Calculated properties

Cu2Se4ZnZr in I-4, No. 82 was studied in GGA-PBEsol, where its formation energy from the elements equals -0.59 eV/atom.